Calculated properties

substitutional Al on the Ga site plus added F near the a-SiO2/a-InGaZnO4 heterointerface (interface model 2), 4.1 Å from interface 1 on the amorphous InGaZnO4 side; HISS (remark: one site in one model; includes a wider rearrangement of the stack; not checked against measurements); detachment energy of fluorine as a free atom when the Fermi level lies at the valence band edge of amorphous InGaZnO4 3.72 eV; fluorine binding energy (positive when bound, relative to the free atom) for a midgap Fermi level in amorphous InGaZnO4 2.10 eV; binding energy with respect to atomic F (positive = exothermic binding) at EF = EC of amorphous InGaZnO4 3.87 eV
nitrided SiO2 on Si(001), Si dangling bond (backed by three Si, a model of the Pb1 centre) with added F near the interface, 0.6 Å into the Si from interface 2; HSE06 (remark: one site in one model; the site was built around H, so may be tight; a lower structure may be missing; not checked against measurements); energy required to remove the F atom to a free neutral atom at fixed defect charge 0 5.69 eV; binding energy Eb with respect to a free F atom (EF at the Si VBM, Eb > 0 if bound) 5.69 eV; binding energy relative to an isolated F atom with the Fermi level at Si midgap (positive = bound) 5.69 eV; binding energy Eb with respect to a free F atom (EF at the Si CBM, Eb > 0 if bound) 5.44 eV